Crystal & System & Method & Remark & Oxygen K-edge XAS onset (0.25 Mb cross-section threshold) [eV] & O K-edge absorption centroid position in the 528–548 eV window [eV] & O K-edge XANES peak energy (peak 1 of 3) [eV] & O K-edge absorption peak energy (2nd of 3 peaks) [eV] & Energy position of peak 3 of 3 in the O K-edge absorption spectrum [eV] \\
\hline
InGaZnO₄ quenched into the amorphous state at 3 K ps⁻¹ & O atom (neighbours Ga at 1.90 Å (which has 4 O), Ga at 2.06 Å (5 O), In at 2.17 Å (5 O), In at 2.27 Å (5 O); 3.26 Å from the defect) at an O vacancy (charge +2; the missing O was bonded to 1 In, 1 Ga and 2 Zn; nearest metals Zn at 2.1 Å, Zn at 2.2 Å, Ga at 2.2 Å, In at 2.3 Å and Ga at 2.9 Å), broadening = 1 eV, energy calibrated to expt. ZnO peak & r2SCAN with half a core hole & such values missed their lab check; a learned potential made the glass & 532.10 & 538.86 & 533.8 & 537.3 & 545.5 \\